compound, case, functional, center-to-ligand V-N separation [Å], smallest angle between two V–N bonds at the same V atom [deg], widest angle at vanadium between two V–N bonds [deg]
gaseous V(NH2)4, name: tetraamidovanadium, ωB97X-D3(BJ), 1.848, 106, 117
gaseous V(NEtMe)4⁻, "triplet, anion of: tetrakis(ethylmethylamido)vanadium", ωB97X-D3(BJ), 1.962, 105, 119